Computed values

crystal  symmetry  system  theory  density of states within about 0.2 eV of the Fermi level [states/eV per atom]
IrSc2O6  P42/mnm, tetragonal  (0 0 1) surface plane, 4.7-Å-thick slab  HSEsol+SOC  0.247